Computed values

LaPbO₂Cl in Cmcm, orthorhombic, temperature: 300 / self-consistent phonons (a learned potential corrected by PBEsol, on DFT's structure as the potential relaxed it when warm) / lowest static frequency in the superlattice at 300 K by SCPH in a potential corrected to PBEsol 9 cm⁻¹ / static frequency of the softest mode that doubles the cell at 300 K by SCPH in a potential corrected to PBEsol 10 cm⁻¹ / static frequency of the lowest optical mode at Γ at 300 K by SCPH in a potential corrected to PBEsol 74 cm⁻¹ / anharmonicity σ at 300 K by SCPH in a potential corrected to PBEsol 0.25 / volume at 300 K by SCPH in a potential corrected to PBEsol 20.02 Å³ per atom / vibrational free energy at 300 K by SCPH in a potential corrected to PBEsol -14.3 meV per atom
rock-salt CdS in Fm-3m, cubic / HSE06 / net magnetic moment 0.00 μB/atom
SrLiSb in Pnma, orthorhombic / r2SCAN / net magnetic moment 0.00 μB/atom
Sc₂NS in P6₃/mmc, hexagonal / a learned potential, which relaxed it where DFT didn't / volume, as a learned potential alone relaxes it 14.10 Å³ per atom / formation energy, as a learned potential alone relaxes it -2.086 eV per atom / energy above rivals, as a learned potential alone relaxes it 21 meV per atom
Ga₃Ca₄Si₅ in Pmm2, orthorhombic / r2SCAN / width of the hyperbolic range of photon energy 0.00 eV / chroma C* 15 / lightness L* 63 / redness a* -2 / yellowness b* -15 / least plasma energy over polarisations 3.00 eV
NaSrHg2 in Fm-3m / r2SCAN / formation energy -0.40 eV/atom
CeLi₂N₂ in P-3m1, trigonal / r2SCAN+rVV10 / volume 11.9 Å³/atom
Sn₃Cu₂Tl₂Se₈ in C2/m, monoclinic, temperature: 300 / Boltzmann equation in r2SCAN / mean lattice thermal conductivity at 300 K by the Boltzmann equation in r2SCAN 0.72 W/(m K) / lattice thermal conductivity in its worst direction at 300 K by the Boltzmann equation in r2SCAN 0.26 W/(m K) / ratio of the best direction's lattice thermal conductivity to the worst's at 300 K by the Boltzmann equation in r2SCAN 3.74
Rh₂PtMgO₆ in Cmmm, orthorhombic / r2SCAN / formation energy -1.24 eV/atom
LaOsSi in P4/nmm / r2SCAN / formation energy -0.71 eV/atom
Sn₃Ba in P6₃/mmc, hexagonal / isotropic Eliashberg theory in r2SCAN / superconducting temperature by isotropic Eliashberg theory in r2SCAN 2.7 K
TaRuSb in F-43m / r2SCAN, fully quasi-harmonic / mean linear thermal expansion at 300 K in the full quasi-harmonic approximation by r2SCAN 5.9 10⁻⁶/K
AgCsP₂O₆ in C2, monoclinic / r2SCAN / net magnetic moment 0.00 μB/atom
CrVP in Pnma, orthorhombic / r2SCAN / largest atomic moment 1.75 μB / magnetisation 0.00 T / size of the spin polarisation at Fermi level 0.0 % / lead of parallel spins over the best other order -5 meV per magnetic atom
Cu2WTe4 in I-42m / r2SCAN+rVV10 / calculated Kane energy of the transition across the least direct gap 0.50 eV
SnPd₂Mg in Fm-3m, cubic, wavelength: 633, thickness: 10 / PBEsol, for the best-conducting or the mean polarisation / energy of the lowest plasmon for the best-conducting or the mean polarisation 2.12 eV